Calculations on a (110)-oriented surface of ordered W0.5Mo0.5N [I4mm, tetragonal] (8.0 Å film) with PBE yield a work function Φ of 3.70 eV. Calculations on a (11-20)-oriented surface of IrPtAu2 [P-6m2, hexagonal] (6.9 Å film) with LDA yield a work function Φ of 5.39 eV. With LDA, we obtain for the (100) surface of RuNiSi4 [C2/m] (6.3 Å film) a work function Φ of 5.13 eV. Calculations on a (10-10)-oriented surface of Pb5Sb [R32, rhombohedral] (5.2 Å film) with PBEsol yield a work function Φ of 4.11 eV.